- LiNaAg2I4 (I-42m): PET-MAD-S 1.6 (machine-learned potential) formation energy -0.97 eV/atom
- ordered Mo0.5W1.5Ta (No. 35): DFT-LDA formation energy -0.05 eV/atom
- Ti2Si3C5 (No. 119): rev-vdW-DF2 (remark: doubtful: it includes the strain energy of another functional's geometry) formation energy -0.22 eV/atom
- Sc2PtAg (No. 123): MACE-MPA-0 (machine-learned potential) formation energy -0.78 eV/atom
- TaW5Li4 (No. 65): r2SCAN+D3(BJ) formation energy 0.61 eV/atom
- Zr5Te (C2/m): GGA-PBEsol formation energy -0.27 eV/atom
- Sr2PbSnO6 (No. 14): r2SCAN+rVV10 formation energy -2.28 eV/atom
- HfAuIn (No. 216): DFT-LDA formation energy -0.43 eV/atom
- SrAg2Sn2 (No. 139): PET-OMAD-S (machine-learned potential) formation energy -0.39 eV/atom
- MgCd3Te4 (Amm2): GGA-PBEsol formation energy -0.49 eV/atom
- TiGa2Al (No. 139): DFT-LDA formation energy -0.43 eV/atom
- Au2AgSn (No. 119): MACE-MPA-0 (machine-learned potential) formation energy -0.07 eV/atom
- Ta2PtCu3 (No. 166): BEEF-vdW (remark: doubtful: it includes the strain energy of another functional's geometry) formation energy 0.00 eV/atom
- CaRhGe3 (I4mm): HSE06 hybrid DFT (remark: doubtful: it includes the strain energy of another functional's geometry) formation energy -0.60 eV/atom
- Ti6InGe (No. 187): GGA-PBEsol formation energy -0.31 eV/atom
- TaNb2Pt3Al6 (Cmmm): r2SCAN meta-GGA formation energy -0.67 eV/atom